DFT results

Within r²SCAN, cubic copper(I) tetracyanoborate in P-43m is found to have a high-frequency dielectric constant of 3.12, a minimum optical phonon frequency at q = 0 of 83 cm⁻¹ and a maximum phonon frequency ω_max at Γ (with NAC) of 2315 cm⁻¹.

tetragonal Al2GeTe in I-42d was studied in r²SCAN, where its high-frequency dielectric constant equals 10.04.

Ca2LaTaO6 in Pc was studied in r²SCANh, where its high-frequency dielectric constant equals 3.93, its minimum optical phonon frequency at q = 0 equals 72 cm⁻¹ and its maximum phonon frequency ω_max at Γ (with NAC) equals 767 cm⁻¹.

Within HSE06, on the structure from r²SCAN+U, monoclinic NiMnP2O7 in C2 is found to have a high-frequency dielectric constant of 3.01.

monoclinic Cd3(TeO3)2Cl2 in C2/m was studied in r²SCAN, where its high-frequency dielectric constant equals 3.75.

Within HSE06, on the structure from r²SCAN, rhombohedral Gd3YO6 in R-3 is found to have a high-frequency dielectric constant of 3.69.

Within r²SCAN, orthorhombic Ca3In2O6 in Pmc21 is found to have a high-frequency dielectric constant of 3.90, a minimum optical phonon frequency at q = 0 of 43 cm⁻¹ and a maximum phonon frequency ω_max at Γ (with NAC) of 621 cm⁻¹.

rhombohedral tricalcium borate in R-3c was studied in r²SCAN0, where its high-frequency dielectric constant equals 2.81, its minimum optical phonon frequency at q = 0 equals 80 cm⁻¹ and its maximum phonon frequency ω_max at Γ (with NAC) equals 1417 cm⁻¹.